DFT results

Compound; Symmetry; System; Method; Eg (HSE06+G0W0+SOC) [eV]; Conduction band edge spin splitting (HSE06+G0W0 with SOC) [eV]; HSE06+G0W0+SOC energy of the lowest empty d level relative to the conduction band minimum [eV]
ZnCr(BO3)2; #148; start: HSE06; spin-polarised G₀W₀@HSE06 (with r²SCAN+U's spin-orbit coupling added); 2.32; 1.54; 0.00